1. Ti2ZnSi (Pmmm), (110) surface, 4.5 Å film: DFT-PBE DOS within ~0.2 eV of E$_F$ 1.198 states/eV per atom